Computed values

Ba2InTaO6 [Fm-3m] | r²SCAN (on a learned potential's structures, which DFT didn't relax again where its forces were small, with any size correction from that potential's own relaxations) | 3D percolation barrier for vacancy-mediated O migration 1.25 eV
Hf2MoHg [Fm-3m] | r2SCAN | ΔHf 0.0 eV per atom